Computed values

the (10-10) MgNiO2 surface (space group No. 166) (3.5 Å thick) was studied in DFT (PBE), where its ionization potential equals 4.88 eV.
Within SCAN, the (001) NaCl-type YbS surface (17.0 Å thick) (remark: 4f levels left out) is found to have an ionization potential of 5.25 eV.
the (010) ordered Mg0.5Zn0.5O surface (space group No. 8) (6.6 Å thick) was studied in optB88-vdW, where its ionization potential equals 5.74 eV.
Within r2SCAN meta-GGA, the (001) surface of BaMoS4 (space group I41/a) (12.2 Å film) is found to have an ionization potential of 6.05 eV.